First-principles data

Formula; Space group; Functional; Remark; Result
tetragonal As₂MgTeY₂; P4/nmm, No. 129; r2SCAN+rVV10; -; volume per atom 25.0 A^3/atom
trigonal Mn₂O₇Se; P3̄, No. 147; r2SCAN+U+rVV10; the magnetic order is undecided; "maximum local magnetic moment 2.52 μ_B; magnetisation μ0M 0.58 T; energy advantage of parallel spin alignment over the best alternative arrangement 0.0 meV per magnetic atom"
Rb2LiPtF5; P4/mmm; r2SCAN+rVV10; -; volume per atom 15.2 A^3/atom
monoclinic silver mercury vanadium oxide AgHgVO₄; C2/c, No. 15; r²SCAN; -; heat of formation -1.45 eV/atom
trigonal nickel silver germanide Ni₄₈Ag₁₃Ge₁₈; P3̄, No. 147; r²SCAN; -; volume per atom 12.3 A^3/atom
monoclinic AgCs₂F₃H₂I₂; C2, No. 5; r2SCAN+rVV10; -; volume per atom 25.1 A^3/atom
rhombohedral GdS₃Si; R3̄, No. 148; r²SCAN; the magnetic order is undecided; magnetization M 1.40 μ_B/atom
tetragonal As₃Cs₅O₁₀; P4₁2₁2, No. 92; HSE; -; theoretical minimum vertical gap between the valence and conduction bands 5.38 eV